Simulation summary

orthorhombic BaSiN2 (010)/trigonal SiO2 (10-10) stack / r2SCAN+rVV10 / shortest interatomic distance across the interface: 2.47 Å
NaCl-type GdSb (100)/orthorhombic OsAs2 (101) stack / r2SCAN+rVV10 / shortest interatomic distance across the interface: 2.71 Å / interface dipole: -0.641 eV
cubic HfRu (110)/zircon-type YVO4 (100) stack / r2SCAN+rVV10 / shortest interatomic distance across the interface: 2.04 Å / interface dipole: -0.123 eV
monoclinic XeF3 (10-1)/cubic InP (111)B stack / r2SCAN+rVV10 / shortest interatomic distance across the interface: 1.60 Å
Immm Nb3B4(001) on Pca21 HfO2(100) / r2SCAN+rVV10 / shortest interatomic distance across the interface: 2.04 Å / interface dipole: -0.319 eV
Fm-3m K2PtCl6(111) on Fd-3m Si(111) / r2SCAN+rVV10 / shortest interatomic distance across the interface: 2.12 Å
D8m W5Si3 (100)/rhombohedral Fe2O3 (10-11) stack / r2SCAN+rVV10 / shortest interatomic distance across the interface: 1.68 Å / interface dipole: -0.874 eV
Pm-3m SrMg(100) on Pnma NiSi(111) / r2SCAN+rVV10 / shortest interatomic distance across the interface: 2.47 Å
CuAu-I-type MnPt (110)/orthorhombic BaB2Se6 (001) stack / r2SCAN+rVV10 / shortest interatomic distance across the interface: 2.53 Å / interface dipole: -0.785 eV
hexagonal Ti (10-11)/β-ZrMo2O8 (001) stack, coincidence cell 2 / r2SCAN+rVV10 / shortest interatomic distance across the interface: 1.81 Å / interface dipole: -0.905 eV
tetragonal Ga2Te5 (121)/cubic Si (111) stack, coincidence cell 3 / r2SCAN+rVV10 / shortest interatomic distance across the interface: 2.43 Å
hexagonal YCu5 (11-21)/cubic BP (110) stack / r2SCAN+rVV10 / shortest interatomic distance across the interface: 2.03 Å / interface dipole: -1.62 eV